DFT results

crystal & symmetry & system & functional & result \\
\hline
Si & Pm-3m & +2.25% biaxial strain in the (001) plane & r2SCAN & density of electronic states g(E) within roughly 0.2 eV on either side of the Fermi level 0.410 states/eV per atom; average electron speed at the Fermi level 13.41 10⁵ m/s \\
BPt6V2 & Fm-3m & - & OFR2 & density of electronic states g(E) within roughly 0.2 eV on either side of the Fermi level 0.859 states/eV per atom; spin polarisation in the vicinity of the Fermi level 95.98 %; maximum site-projected spin moment 2.201 μB \\
Ag2Zn3Tl3 & R32 & - & HSEsol & density of electronic states g(E) within roughly 0.2 eV on either side of the Fermi level 0.196 states/eV per atom \\
MnPdNiGa & I-4m2 & -1% biaxial strain in the (001) plane & SCAN & density of electronic states g(E) within roughly 0.2 eV on either side of the Fermi level 0.308 states/eV per atom; average electron speed at the Fermi level 6.369 10⁵ m/s; spin polarisation in the vicinity of the Fermi level 1.82 %; maximum site-projected spin moment 3.776 μB \\